an O vacancy in amorphous In-Ga-Zn oxide (In:Ga:Zn = 5:1:6), 26 sampled sites that can trap electrons, Fermi level at the conduction band minimum by DD-PBE0 (remark: a learned potential made the glass; not checked against measurements) -> proportion of sites with a stable charge of 0 73 %, proportion of sites with a stable charge of +2 27 %